Calculated properties

Calculations on C8O4S2 [Pca2_1, no. 29] with HSE06+D3(BJ) yield a calculated Eg of 2.28 eV.